Computed values

Formula, Symmetry, System, Functional, Result
monoclinic Hf2CN, C2/m, "O_N (site 1 of 2), 25% O-doped", GGA-PBE, unit-cell parameter a 12.31 Å; b lattice parameter 3.214 Å; lattice parameter c 11.08 Å; mean distance between the dopant and its 6 nearest neighbours 2.352 Å; relative change in volume per atom 0.224 %
rhombohedral CdInAlO4, R3m, "neutral V_O (site 3 of 4), 28-atom host supercell, chemical potentials taken from the elemental phases", GGA-PBE, E_f 5.2 eV